Simulation summary

Within r²SCAN+U, monoclinic Ti3V2O9 in C2/c (remark: without scattering by spins) is found to have a BTE-calculated LTC along the a axis at 300 K using r2SCAN+U of 6.60 W m-1 K-1, a b-axis κL at 300 K from the phonon BTE with r2SCAN+U of 6.36 W m-1 K-1, a c-axis lattice thermal conductivity at 300 K from the Boltzmann transport equation with r2SCAN+U of 6.62 W m-1 K-1, a largest eigenvalue of κ_lat (r2SCAN+U, phonon BTE, T = 300 K) of 6.91 W m-1 K-1 and a κl,avg (300 K, isotopically pure, BTE, r²SCAN+U) of 6.58 W m-1 K-1.
Within r2SCAN meta-GGA, Y2Ir2Zn in Immm is found to have a bulk modulus K of 129 GPa.
Within r2SCAN meta-GGA, Mg2SnGeP4 in I-4 (temperature: 900, carriers: electrons, doping: 19) is found to have a ratio of POP to total scattering rate for electrons in the pristine crystal at T = 900 K of 85 %, an electron POP scattering rate at 900 K (undoped crystal) of 111.7 per ps, an electron conductivity σn at 900 K (10¹⁹ electrons/cm³, AMSET) of 23 S/cm, a deformation potential Ξ of the conduction band of 1.4 eV, a high-frequency dielectric constant used as input to AMSET of 8.3 and an εs (AMSET input) of 10.7.
orthorhombic YInO3 in Pnma was studied in BSE on r²SCAN, where its linear dichroism at the O 1s absorption edge equals 2.03 Mb and its BSE depth of the lowest-energy O K-edge XAS peak below the CBM equals -1.2 eV.
orthorhombic Hf4AlC2 in Cmcm was studied in r²SCAN+rVV10, where its net magnetization equals 0.0 μB per atom.
Within r2SCAN meta-GGA, tetragonal Y2CdGe2 in P4/mbm is found to have a net magnetization of 0.0 μB per atom.
tetragonal Cd4ZnSe5 in I-4 (temperature: 300) was studied in r2SCAN meta-GGA, where its c-axis lattice thermal conductivity at 300 K from the Boltzmann transport equation with r2SCAN equals 4.82 W m-1 K-1.
3R-MoS2 in R3m was studied in HSE06+D3, where its enthalpy of formation equals -1.0 eV/atom. In the lab, MoS2 (P63/mmc) shows a formation enthalpy of -65.8 kcal/mol (298 K).
Within r²SCANh, monoclinic Na3B3As2O9 in P21/c is found to have a calculated E_gap of 5.1 eV.
Within Boltzmann equation in r²SCAN, orthorhombic SrCu2GeSe4 in Ama2 is found to have a mean κ_lat at T = 300 K obtained by solving the phonon Boltzmann equation with r2SCAN force constants of 1.31 W m-1 K-1, a 300 K lattice thermal conductivity (LTC) in the lowest-κ direction from r2SCAN Boltzmann transport calculations of 1.00 W m-1 K-1, a ratio of largest to smallest principal lattice thermal conductivity at 300 K from the phonon Boltzmann equation at the r²SCAN level of 1.48, a mean relative phonon linewidth at 300 K (BTE, r2SCAN) of 4.41 % and a proportion of κL due to wave-like phonon tunnelling at 300 K (Boltzmann equation, r2SCAN) of 15.03 %.
orthorhombic PbCr2TeO8 in Cmmm (temperature: 300, mass of: Pb, mass: 118.7) was studied in Boltzmann equation in r²SCAN+U, with Pb's mass set to 118.7, where its mean relative phonon linewidth at 300 K (BTE, r2SCAN+U, one element's mass changed) equals 0.90 %, its off-diagonal fraction of the phonon thermal conductivity at 300 K in an r2SCAN+U BTE calculation with the mass of one atomic species changed equals 1.00 %, its relative contribution of four-phonon processes to the scattering of heat-carrying modes at 300 K, from the r²SCAN+U Boltzmann transport equation with the atomic mass of one element modified equals 5.0 % and its phonon mean free path at 50% cumulative lattice thermal conductivity at 300 K (BTE, r2SCAN+U, one element's mass changed) equals 65.2 nm.
LaMg4Ni in P-62m was studied in linear response in LDA, where its highest Stoner factor equals 0.71.
Within r²SCAN, with independent particles, tetragonal Sc5Sb4S in I4/mmm is found to have a film k at 365 nm of 2.14 and a n_film(365 nm) of 2.64.
Within r2SCAN meta-GGA, tetragonal AgCdGaTe3 in I-42d is found to have a bulk modulus K of 44 GPa.
Within r2SCAN meta-GGA, rhombohedral In6IrO12 in R-3 is found to have a density ρ of 7.66 g/cm³, a decomposition energy (negative if stable) of 22 meV per atom and a cohesive energy Ec of 4.52 eV/atom.
Within HSE06 hybrid DFT, hexagonal W5N6 in P63/mcm is found to have a calculated E_gap of 0.0 eV.
Within PBEsol, from the optical spectrum, tetragonal CaNi2Ge2 in I4/mmm (wavelength: 633, thickness: 10) is found to have a plasma frequency of the Drude term of 5.28 eV.
Within r²SCANh, orthorhombic CaTi2SnO6 in Amm2 is found to have a high-frequency dielectric constant ε∞ of 4.77, a lowest optical phonon frequency at Γ of 112 cm-1 and a highest Γ-point phonon frequency including LO–TO splitting of 912 cm-1.
Within HSE06 hybrid DFT, tetragonal Zn3BeS4 in I-42m (temperature: 300) is found to have a κL along c at 300 K (HSE06, phonon BTE) of 19.72 W m-1 K-1.
Within r2SCAN meta-GGA, Ba2Nb5O9 in P4/mmm is found to have a product λ⟨ω²⟩ of EPC constant and mean square phonon frequency of 363 meV² and an Allen-Dynes logarithmic average frequency ωln (r2SCAN, any SOC correction included) of 33.3 meV.
Within Ziman's formula (on r²SCAN's electron-phonon coupling, with PBEsol's spin-orbit correction), Pt8In2As in P4/mmm is found to have a temperature coefficient of the phonon-limited resistivity at 300 K (r2SCAN, with any spin-orbit correction) of 0.346 % per K.
Within r2SCAN meta-GGA, Ba2NiSi3 in P-62m is found to have a ρ(300 K) for 8 nm × 8 nm wire (r2SCAN, SOC-corrected where applicable) of 23.7 micro-ohm cm, a Drude relaxation time at 300 K (r2SCAN, with any spin-orbit correction) of 12.6 fs, a r2SCAN Ziman electron-phonon resistivity at 77 K, SOC-corrected where applicable of 9.02 micro-ohm cm, a Drude plasma energy at the r2SCAN level, with any correction for the spin-orbit interaction of 2.71 eV, a temperature coefficient of the phonon-limited resistivity at 300 K (r2SCAN, with any spin-orbit correction) of 0.368 % per K and an electrical resistivity anisotropy ratio (max/min) of 11.38.
Mg3SeS2 in Cc was studied in Boltzmann equation in r²SCAN, where its ratio of largest to smallest principal lattice thermal conductivity at 300 K from the phonon Boltzmann equation at the r²SCAN level equals 1.22, its 300 K lattice thermal conductivity (LTC) in the lowest-κ direction from r2SCAN Boltzmann transport calculations equals 12.11 W m-1 K-1, its mean relative phonon linewidth at 300 K (BTE, r2SCAN) equals 0.68 % and its mean phonon thermal conductivity at 300 K calculated with the r2SCAN functional equals 13.4 W m-1 K-1.
BaRh5P2 in Immm was studied in r²SCAN, at 300 K with vibrations, where its mean atomic volume at T = 300 K (r²SCAN, lattice vibrations included) equals 16.57 A^3/atom.